| Compound | Space group | Method | Remark | Energy of mixing from YIr and YAg in the Pm-3m structure [meV/atom] |
|---|---|---|---|---|
| Y3AgIr2 | P-3m1 | LDA (VWN) | doubtful: it includes the strain energy of another functional's geometry | -48.32 |